* Ge₂SiN₄(010) surface in P2₁/m, 4.5-Å-thick slab: PBEsol mean distance to the nearest neighbour 1.733 Å, distance between the film's outermost nuclei 3.743 Å, shortest distance between two atoms 1.624 Å
* NbSnTe₄ in P2/m: PBE+D3(BJ) lattice constant a 6.235 Å, lattice constant b 3.756 Å, lattice constant c 7.417 Å
* Ge₂SnSiO₈ in P1: SevenNet-l3i5 (machine-learned potential) formation energy -1.82 eV per atom
* Sn3SeTe2 in P-3m1, (11-20) surface, 8.7 Å film: PBE+rVV10L calculated band gap 0.44 eV
* InAlP₂ in P3m1: HSE06 calculated band gap 2.22 eV [expt.: Al0.5In0.5P (alloy, F-43m): smallest direct gap = 2.61 eV (film, 6e+17 carriers per cm³, p-type cladding layer in laser structure, photoreflectance)]
* GaAlWO6 in P-421m, (100) surface, 4.6 Å film: PBE mean distance to the nearest neighbour 1.810 Å, distance between the film's outermost nuclei 4.567 Å, shortest distance between two atoms 1.772 Å
* SnMoS₂Se₂ in Cm: PBE+D3(BJ) formation energy -0.37 eV per atom
* CdZnTe₂ in R3m, I_Te (next to 3 Cd and 1 Zn), substituted fraction x = 1/14: optB88-vdW (remark: doubtful: it includes the strain energy of another functional's geometry) substitution energy 0.36 eV
* SnSi2CGe2 in Imm2: MACE-MPA-0 (machine-learned potential) (remark: doubtful: it relaxed to a cell whose proportions differ from the given one's by over 8%) formation energy 0.28 eV per atom
* ScSbSeTe2, neutral Se-on-Sb antisite in a sheet, 35-atom cell: PBEsol (remark: doubtful) work function 5.73 eV
* Hf2Zr2TaNbN6 in C2: PBEsol formation energy -1.72 eV per atom
* MgCdZn₃Se₅(100) surface in Imm2, 8.2-Å-thick slab: HSEsol ionization potential 6.39 eV